binary-encounter-Bethe (BEB) theory on G0W0 levels//ωB97X-D3(BJ) run on gaseous GeH(OH), name: hydrido(hydroxo)germanium (remark: this method missed its lab check) finished: peak value of the total electron ionisation cross-section Q_ion = 6.11 Å²
RPBE//rev-vdW-DF2 run on the reaction CH2CH(CH)O* + O* → CHCH(CH)O* + OH* on Rh(100) finished: activation barrier from reactants adsorbed at infinite separation = 1.15 eV
TASK run on Pt on Si's site near the interface of SiO2 on Si0.75Ge0.25(001) strained to Si, 3.4 Å from interface 1 on the Si0.75Ge0.25 side (remark: one site in one model; one charge is only metastable) finished: E(+1/0) − E_V, with E_V of Si0.75Ge0.25 = -0.47 eV, E(-1/-2) − E_V, with E_V of Si0.75Ge0.25 = 0.96 eV
PBEsol run on Al (Fm-3m), kink in the B step (close-packed, with a triangular microfacet) on the (111) surface, unreconstructed, from the vicinal (9 11 5) surface with kinks 7.1 Å apart and terraces 8.2 Å wide, for the Al atom with 6 neighbours within 3.41 Å finished: outward displacement from the bulk position normal to the vicinal surface = -0.10 Å, mean bond strain with respect to the bulk crystal = -2.6 %
rev-vdW-DF2 with HSE06 band edges run on InAl3As4 (P-43m), Si on As's site, an ordered alloy, with the pure elements as reservoirs (remark: not checked against measurements) finished: defect formation energy with E_F halfway between the VBM and CBM = 1.48 eV, thermodynamically stable charge state at E_F = E_VBM + E_g/2 = -1 e
r²SCAN run on Pd (Fm-3m), helium interstitial (He(i)), alternative low-energy site, He coordinated by 4 Pd, 1.61 Å from the nearest ideal Pd position (remark: run without spin, though r2SCAN would give the crystal moments; rough, from a coarse k-mesh) finished: V_rel = 10.4 Å3
LDA run on bilayer of BiTeI (Te-Bi-I from the bottom) sliding from AbC AcB to AbC BaC stacking, stacking listed bottom to top, anions in uppercase (remark: not checked against measurements) finished: interlayer shear strength τ_s out of AbC BaC stacking = 362 MPa
LAK on r2SCAN geometries run on amorphous In-Ga-Zn-O (In:Ga:Zn = 1:4:1), O atom (bonded to 3 Ga at 1.89 Å), defect-free, melt-quenched sample 6 (remark: such values missed their lab check; a learned potential made the glass) finished: oxygen-17 quadrupolar coupling C_Q = 5.77 MHz